C<sub>10</sub>H<sub>6</sub>Se<sub>2</sub> (P-1), at a pressure of 0.5 GPa
functional: r2SCAN+D3(BJ)
hole effective mass (harmonic mean over directions): 1.860 m0

VSnO4 (Pmc21)
functional: r2SCAN-L
remark: doubtful
hole effective mass (harmonic mean over directions): 3.559 m0

La<sub>2</sub>LuMg<sub>3</sub>N<sub>3</sub>O<sub>3</sub> (C2/m)
functional: PBEsol
remark: doubtful
hole effective mass (harmonic mean over directions): 0.906 m0

InGaS3 (Cmc21)
functional: rev-vdW-DF2
hole effective mass (harmonic mean over directions): 0.768 m0

Ba3SrZn3Br14 (P31m)
functional: r2SCAN
hole effective mass (harmonic mean over directions): 1.348 m0

La<sub>2</sub>O<sub>6</sub>SnSr (R-3), using the CaLa<sub>2</sub>SnO<sub>6</sub> cell parameters
functional: SCAN
hole effective mass (harmonic mean over directions): 1.096 m0

Bi<sub>2</sub>MgSr<sub>2</sub> (Cmc2<sub>1</sub>)
functional: PBEsol
hole effective mass (harmonic mean over directions): 0.148 m0

AgAlO2 (P63/mmc), +1.2% shear strain between [11-20] and [1-100]
functional: rMGGAC
remark: doubtful
hole effective mass (harmonic mean over directions): 2.915 m0

HfK<sub>2</sub>Li<sub>2</sub>S<sub>4</sub> (C2/m), shear strain of +1.12% between the [010] and [001] directions
functional: GAM
remark: doubtful
hole effective mass (harmonic mean over directions): 0.838 m0

CsZnP (P-6m2), -0.8% uniaxial strain along [1-100]
functional: vdW-DF2
hole effective mass (harmonic mean over directions): 0.218 m0
strain energy: 0.411 meV/atom
uniaxial stress σ (positive in tension): -0.568 GPa

C<sub>4</sub>Cl<sub>3</sub>CoGeO<sub>4</sub> (R3), at a pressure of 1.5 GPa
functional: rev-vdW-DF2
remark: doubtful
hole effective mass (harmonic mean over directions): 6.251 m0

Ba<sub>2</sub>CdO<sub>3</sub> (I4/mmm), using the Sr<sub>2</sub>CdO<sub>3</sub> cell parameters
functional: r2SCAN
remark: doubtful
hole effective mass (harmonic mean over directions): 0.891 m0

C<sub>6</sub>H<sub>18</sub>N<sub>8</sub>O<sub>6</sub>S<sub>2</sub> (P-1), -3.6% biaxial strain in (001), no Poisson relaxation
functional: rVV10
remark: doubtful
hole effective mass (harmonic mean over directions): 6.229 m0

Na2InBiI6 (R3), +1% biaxial strain in the (0001) plane
functional: PBEsol
hole effective mass (harmonic mean over directions): 0.388 m0
strain energy: 0.307 meV/atom
mean in-plane normal stress in the tension-positive convention: 0.141 GPa

C<sub>22</sub>H<sub>8</sub>S<sub>6</sub> (P-1), at a pressure of 1 GPa
functional: rVV10
hole effective mass (harmonic mean over directions): 2.449 m0

CdSnTe<sub>4</sub>Zn<sub>2</sub> (I-4)
functional: PBEsol
remark: doubtful: the gap is so narrow that the bands may be inverted
hole effective mass (harmonic mean over directions): 0.463 m0

Hf<sub>3</sub>PtS<sub>8</sub> (P-3m1)
functional: rev-vdW-DF2
hole effective mass (harmonic mean over directions): 0.959 m0

C<sub>4</sub>H<sub>4</sub>N<sub>6</sub>S<sub>2</sub> (C2/c), at a pressure of 8 GPa
functional: r2SCAN+rVV10
hole effective mass (harmonic mean over directions): 1.823 m0

BaO<sub>6</sub>SrZr<sub>2</sub> (Pmma), Pmma ordering, 67% unlike pairs
functional: LAK
remark: doubtful
hole effective mass (harmonic mean over directions): 4.303 m0

10H-SZn
functional: PBEsol
hole effective mass (harmonic mean over directions): 0.388 m0
experimental value: SZn (phase not stated): hole mass = 0.58 m_e

Pb4MgSe3Te2 (R-3m)
functional: r2SCAN+rVV10
hole effective mass (harmonic mean over directions): 0.160 m0

BaHfSe<sub>3</sub> (Amm2)
functional: PBEsol
remark: doubtful: the gap is so narrow that the bands may be inverted
hole effective mass (harmonic mean over directions): 0.441 m0

Br<sub>2</sub>PSbSr<sub>4</sub> (P2<sub>1</sub>/m)
functional: PBEsol
hole effective mass (harmonic mean over directions): 0.503 m0

Xe (Im-3m), at a pressure of 2 GPa
functional: r2SCAN+D3(BJ)
remark: doubtful
hole effective mass (harmonic mean over directions): 0.987 m0